Crystal & Space group & System & Method & Remark & Result & lab value \\
\hline
Ti$_2$SiMoC$_4$ & P3m1 & -3% isotropic strain within the (0001) plane & r2SCAN & - & atomic volume 11.9 Å³ per atom & - \\
VSe & P6$_3$/mmc & under uniaxial strain of +2.4% in the [1$\bar{1}$00] direction & PBEsol & not the ground state & net magnetic moment μ 1.03 Bohr magnetons per atom & - \\
L12 YPd$_3$ & - & - & HSE06 & - & theoretical energy gap 0.00 eV & band gap 0 eV (a metal, no gap) \\
Ru$_4$NiAl$_5$ & C2/m & keeping the Ru$_4$NiSi$_5$ lattice & r2SCAN & - & Debye temperature (elastic) 610.0 K & - \\
IrRhPb$_4$ & P4/mmm & - & PET-OMat-S (machine-learned potential) & - & atomic volume 25.2 Å³ per atom & - \\
Cu$_4$ZnAl & P$\bar{1}$ & - & PET-OMat-S (machine-learned potential) & - & heat of formation -0.13 eV/atom & - \\
Ag2Cu2TiS4 & I-42m & - & LDA & - & heat of formation -0.65 eV/atom & - \\
MnCo$_4$In$_3$ & R$\bar{3}$m & +1.5% isotropic strain within the (0001) plane & HSE06 & - & net magnetic moment μ 1.26 Bohr magnetons per atom & - \\
HgCd$_3$Se$_2$Te$_2$ & R3m & -3% (10$\bar{1}$0) biaxial strain, out-of-plane dimension fixed & SOGGA & - & theoretical energy gap 0.00 eV & - \\
Y$_3$AlTe$_6$ & R$\bar{3}$ & keeping the Sc$_3$AlTe$_6$ lattice & HSEsol & - & theoretical energy gap 0.57 eV & - \\
Hg$_2$GeTe$_4$ & I$\bar{4}$2m & - & HSE06 & - & onset energy of strong light absorption (abs. coeff. 10/μm) 1.966 eV; reflectance at 589 nm 35.33 %; n(589 nm) 3.785; imaginary part of the refractive index at 589 nm 0.719; n(193 nm) 1.623; imaginary part of the refractive index at 193 nm 1.824 & - \\
Pt$_2$HfGe$_2$ & I4/mmm & - & MN12-SX & - & D(E) averaged from about 0.2 eV below to about 0.2 eV above E$_F$ 0.334 states/eV per atom & - \\
CdBi$_2$S$_4$ & R$\bar{3}$m & - & rSCAN & - & CBM effective mass 0.25 m₀ & - \\
CH3N3O2Se & P-1 & - & TM & - & theoretical smallest valence-to-conduction band gap at the same k-point 3.909 eV & - \\
CaCdCu$_4$O$_6$ & P2$_1$/m & - & r²SCAN+rVV10 & - & atomic volume 11.7 Å³ per atom & - \\
Y$_2$MnPt$_3$Si$_4$ & P$\bar{4}$m2 & - & r2SCAN & - & theoretical energy gap 0.00 eV & - \\
Ga$_2$Al$_5$Sb$_7$ & R3m & +1% isotropic strain within the (0001) plane & PBEsol & - & harmonic average of the effective mass of holes over crystal directions 0.121 m₀; E$_{strained}$ − E$_{unstrained}$ 2.011 meV/atom; mean in-plane stress (negative in compression) 1.119 GPa & - \\
MgZn$_3$Po$_4$ & P$\bar{4}$3m & - & PET-MAD-S 1.6+D3(BJ) (machine-learned potential) & - & atomic volume 32.3 Å³ per atom & - \\
Mg$_4$Pd$_3$In & P4/mmm & under uniaxial strain of -2.4% in the [001] direction & optB88-vdW & - & D(E) averaged from about 0.2 eV below to about 0.2 eV above E$_F$ 0.328 states/eV per atom & - \\
Al$_5$N$_2$P$_2$Sb & R3m & keeping the Ga$_5$N$_2$P$_2$Sb lattice & HSE06 & - & theoretical energy gap 0.00 eV & - \\
Ni$_5$TlAs & P4/mmm & keeping the Ni$_5$AlAs lattice & r2SCAN & - & D(E) averaged from about 0.2 eV below to about 0.2 eV above E$_F$ 0.195 states/eV per atom & - \\
CuNCO & P2$_1$/m & +1.5% isotropic strain within the (001) plane & LDA & doubtful & CBM effective mass 4.45 m₀ & - \\
LuF$_3$ & P6$_3$/mmc & - & HSE06 & doubtful: two programs disagree under PBEsol & harmonic average of the effective mass of holes over crystal directions 2.244 m₀ & - \\
Sr$_2$CaGa$_2$As$_4$ & C2/m & -3.6% isotropic strain within the (001) plane & r2SCAN & - & atomic volume 24.0 Å³ per atom & - \\